crystal & space group & case & functional & remark & result \\
\hline
ordered LaIn$_{0.5}$Ga$_{0.5}$ & P4/mmm & - & PBEsol & - & calculated band gap 0.00 eV \\
CuHfNS & R-3m & - & r²SCAN+D3(BJ)-ATM & - & volume 13.9 Å³ per atom \\
NbPtS$_{2}$Te$_{2}$ & P1 & - & GAM & - & calculated band gap 0.00 eV \\
VP$_{2}$O$_{7}$ & P1 & neutral O-site vacancy (site 2 of 4), 40-atom cell & PBEsol & doubtful: it relaxed to a cell whose proportions differ from the given one's by over 8% & net spin moment of the cell 4 μB; largest spin moment on one atom 0.732 μB \\
Y$_{3}$CuAg$_{2}$ & P4/mmm & - & r2SCAN & - & volume 22.8 Å³ per atom \\
CaSnTeO6 & P312 & (11-20) surface, 7.9 Å film & HSE06 & - & calculated smallest direct gap 3.150 eV \\
Co$_{2}$PdAu$_{6}$ & C2/m & - & HSE06 & - & calculated band gap 0.00 eV \\
γ-Ti3O5 & C2/c & P substituting for O (site 1 of 3), 1 in 20 & r2SCAN & - & lattice constant a 10.07 Å; lattice constant b 5.147 Å; lattice constant c 7.377 Å; mean distance from the doped site to its 4 nearest neighbours 2.290 Å; change in volume per atom 3.978 % \\
Rb$_{2}$ZnP$_{2}$Se$_{6}$ & P-1 & Cl dopant on a Se site (site 5 of 6), 1 in 24 & LDA & doubtful: it includes the strain energy of another functional's geometry & substitution energy -0.30 eV \\
calcium iridate & P6$_{3}$22 & vanadium dopant on an Ir site, 1 in 6 & PBEsol & - & substitution energy -5.68 eV \\
Ba2CaPt7B2 & C2/m & neutral Pt-on-Ba antisite, 36-atom cell, from the pure elements & r²SCAN+SOC & doubtful: it includes the strain energy of another functional's geometry & formation energy 3.04 eV \\
W$_{3}$Si$_{5}$C$_{8}$ & Pm & N dopant on a C site (site 6 of 8), 1 in 16 & HSE06 & doubtful: the cells may differ in a second way, such as a distortion that only some of them made, so their differences needn't come from the stated change & substitution energy -1.23 eV \\
TaCo2B4 & Immm & (001) surface, 12.4 Å film & PET-OMat-S (machine-learned potential) & - & surface energy 2.36 J/m² \\
RuCoNi & C2/m & (100) surface, 20.9 Å film & HSE06 & - & net magnetic moment 1.54 μB per atom \\
Ni$_{4}$Zn & R-3m & (10-11) surface, 8.6 Å film & HSE06 & - & calculated band gap 0.00 eV \\
Zr$_{3}$Ta$_{3}$Al$_{2}$C$_{4}$ & P3m1 & neutral C-site vacancy (site 4 of 4), 36-atom cell & PBEsol & - & density of states within about 0.4 eV of the Fermi level 0.371 states/eV per atom \\
NaBiZr$_{2}$O$_{6}$ & R3 & Sb dopant on a Bi site, 1 in 4 & r2SCAN & - & calculated widest gap near the Fermi level 3.534 eV; calculated gap between filled and empty levels 3.534 eV \\
calcium zirconium trioxide & - & slab model of the (010) surface, about 10 Å thick (on the ordered crystal's own axes), with Zn for the outermost Ca & PBEsol & - & electron affinity 3.79 eV \\
TiNb$_{2}$C & Pmn2$_{1}$ & - & PET-MAD-S 1.6 (machine-learned potential) & - & formation energy -0.42 eV per atom \\
Ti2SnN & P63/mmc & As substituting for Sn, 1 in 8 & HSEsol & - & density of states within about 0.4 eV of the Fermi level 0.472 states/eV per atom \\
Ti$_{3}$V$_{2}$C$_{5}$ & C2/m & (010) surface, 6.3 Å film & v2-sregTM & - & work function 4.07 eV \\
NaLaNiWO$_{6}$ & P2$_{1}$/m & neutral O-site vacancy (site 4 of 4), 40-atom cell & BEEF-vdW & - & net spin moment of the cell 6 μB; largest spin moment on one atom 1.489 μB \\
Zr4V8W4C5N3 & Fmm2 & - & r2SCAN & - & formation energy -0.56 eV per atom \\
SrAuBi & F-43m & (110) surface, 12.5 Å film & BEEF-vdW & - & calculated band gap 0.15 eV \\
VRh$_{2}$ & Pnma & (010) surface, 8.1 Å film & r2SCAN & - & work function 4.83 eV \\
BeNaAgSiSe4 & I-4 & - & PET-OMat-S (machine-learned potential) & - & shear modulus (Hill average) 13.08 GPa; Young's modulus (Hill average) 35.71 GPa; elastic constant C11 72.03 GPa; elastic constant C12 37.30 GPa; elastic constant C13 37.59 GPa; elastic constant C33 43.73 GPa \\
Ge8S3Te5 & Cm & - & LDA & - & calculated widest gap near the Fermi level 0.490 eV; calculated gap between filled and empty levels 0.490 eV \\
Ca$_{2}$AlCrF$_{10}$ & P-1 & - & PBEsol+U & - & largest spin moment on one atom 2.795 μB \\
ordered GaAs$_{0.25}$Sb$_{0.75}$ & Cm & neutral As-site vacancy (site 1 of 2), 32-atom cell & WC & - & calculated gap between filled and empty levels 0.000 eV \\
Ga$_{2}$AlBAs$_{4}$ & Cm & (010) surface, 7.7 Å film & LDA & doubtful: it includes the strain energy of another functional's geometry & surface energy 0.78 J/m² \\
Mn2Cr3AlS8 & R-3m & - & SOGGA11 & - & largest spin moment on one atom 4.138 μB \\
TaNb$_{2}$Al$_{9}$ & C2/m & (110) surface, 10.5 Å film & BEEF-vdW & - & work function 4.19 eV \\